Compound; Symmetry; Case; Functional; Remark; Result
A7 antimony; -; -0.75% uniaxial deformation along [0001]; PBEsol; -; "total energy per atom referenced to zero strain 0.380 meV atom⁻¹; uniaxial stress σ (positive in tension) -0.311 GPa"
Ge2Si; C2/m, monoclinic; ε_biax = +0.5% in the (001) plane; Tersoff (force field); -; "total energy per atom referenced to zero strain 0.575 meV atom⁻¹; avg. in-plane stress (+ = tension) 0.842 GPa"
Al2AsSb; R3m; -0.8% biaxial strain in the (0001) plane; PET-OMat-S+D3(BJ) (machine-learned potential); -; "total energy per atom referenced to zero strain 1.364 meV atom⁻¹; avg. in-plane stress (+ = tension) -1.046 GPa"
2H-germanium; -; [11-20], [0001] shear strain component = +1.2%; Tersoff (force field); -; "total energy per atom referenced to zero strain 0.545 meV atom⁻¹; shear stress τ 0.643 GPa"
Ti2NiCu; P21/m, monoclinic; uniaxial strain ∥ [001]: +1.5%, transverse dimensions constant; EAM (force field); -; "total energy per atom referenced to zero strain 1.760 meV atom⁻¹; uniaxial stress σ (positive in tension) 2.539 GPa"
V6PtPd; Pm-3, cubic; ε_biax = -1.5% in the (001) plane; MACE-MPA-0 (machine-learned potential); -; "total energy per atom referenced to zero strain 6.405 meV atom⁻¹; avg. in-plane stress (+ = tension) -5.143 GPa"
Co2Pd; Immm, orthorhombic; ε_biax = -3% in the (001) plane; PBEsol; doubtful; total energy per atom referenced to zero strain 25.91 meV atom⁻¹
Ga2AlP2Sb; Imm2, orthorhombic; ε_biax = -2.25% in the (001) plane; PBEsol; -; "total energy per atom referenced to zero strain 8.645 meV atom⁻¹; avg. in-plane stress (+ = tension) -2.773 GPa"
Sr2HfTiO6; I4/m; +3% biaxial strain in the (110) plane, other dimensions held; PBEsol; -; "total energy per atom referenced to zero strain 28.08 meV atom⁻¹; avg. in-plane stress (+ = tension) 11.21 GPa"
NdMn2Si2; I4/mmm, tetragonal; +1.5% uniaxial deformation along [110]; MACE-MPA-0 (machine-learned potential); -; "total energy per atom referenced to zero strain 1.883 meV atom⁻¹; uniaxial stress σ (positive in tension) 2.377 GPa"
LuCoGa5; P4/mmm; -1% uniaxial strain along [001]; SevenNet-l3i5 (machine-learned potential); -; "total energy per atom referenced to zero strain 0.488 meV atom⁻¹; uniaxial stress σ (positive in tension) -0.911 GPa"
cadmium iodide; -; ultrathin sheet, biaxially strained in plane by -3%; SevenNet-0 (machine-learned potential); -; "total energy per atom referenced to zero strain 9.622 meV atom⁻¹; average in-plane stress (tensile positive) -1.016 N/m"